Simulation summary

Crystal & Symmetry & Case & Functional & Remark & Density of electronic states g(E) within roughly 0.4 eV on either side of the Fermi level [states/eV per atom] \\
\hline
TiW2SiC4 & P3m1, No. 156 & substitutional Ge on the C site (next to 4 W), 1/16 substitution & HSEsol & doubtful: the average over energy may be far from the value at the Fermi level itself, and can even change the other way & 0.340 \\